DFT results

- InGaNAs(11-20) surface in R3m, film 7.4 angstroms in thickness: PBE ionization potential 4.6 eV
- NbW2MoS8 in Pmm2: PBE+D3(BJ) density of states within about 0.4 eV of the Fermi level 0.228 states/eV per atom